## NiIr<sub>3</sub>La<sub>2</sub>P<sub>4</sub> (P-4m2), +3.6% shear strain between [110] and [001]
DFT-r2SCAN results
remark: doubtful: the cells may differ in a second way, such as a distortion that only some of them made, so their differences needn't come from the stated change
average DOS within approximately ±0.2 eV of the Fermi level: 0.539 states/eV per atom
elastic strain energy: 5.617 meV/atom
shear stress σ<sub>s</sub>: 3.124 GPa

## CrB-type YSi, +2.25% shear strain between [001] and [010]
AM05 results
average DOS within approximately ±0.2 eV of the Fermi level: 0.542 states/eV per atom
average v<sub>F</sub>: 4.223 10⁵ m/s

## Ti3Mo4 (I4/mmm)
DFT-HSE06 results
average DOS within approximately ±0.2 eV of the Fermi level: 0.735 states/eV per atom

## MoWNb (C2/m)
DFT-r2SCAN results
remark: doubtful: the average over energy may be far from the value at the Fermi level itself, and can even change the other way
average DOS within approximately ±0.2 eV of the Fermi level: 0.467 states/eV per atom

## MoPd3Ni (C2/c)
DFT-r2SCAN results
average DOS within approximately ±0.2 eV of the Fermi level: 0.851 states/eV per atom

## NbRe2S3Se3 (P3m1)
rev-vdW-DF2 results
average DOS within approximately ±0.2 eV of the Fermi level: 0.944 states/eV per atom

## GaAl (R-3m)
DFT-r2SCAN results
average DOS within approximately ±0.2 eV of the Fermi level: 0.381 states/eV per atom
average v<sub>F</sub>: 14.88 10⁵ m/s
structural energy difference relative to the Amm2 form: -16.35 meV/atom

## Zr2Zn3Al3 (Pmmm)
DFT-HSE06 results
average DOS within approximately ±0.2 eV of the Fermi level: 0.229 states/eV per atom

## Co<sub>3</sub>Ta<sub>4</sub> (P6/mmm)
SCAN results
average DOS within approximately ±0.2 eV of the Fermi level: 0.895 states/eV per atom

## 1T-PdSe<sub>2</sub>, +3.6% shear strain between [0001] and [1-100]
DFT-PBEsol results
average DOS within approximately ±0.2 eV of the Fermi level: 0.406 states/eV per atom
average v<sub>F</sub>: 5.790 10⁵ m/s
elastic strain energy: 1.637 meV/atom
shear stress σ<sub>s</sub>: 0.920 GPa

## Cu<sub>2</sub>Nb (Immm)
DFT-HSE06 results
average DOS within approximately ±0.2 eV of the Fermi level: 0.298 states/eV per atom
average v<sub>F</sub>: 5.297 10⁵ m/s

## Nb3ZnIn2 (P4/mmm)
DFT (LDA) results
remark: doubtful
average DOS within approximately ±0.2 eV of the Fermi level: 0.376 states/eV per atom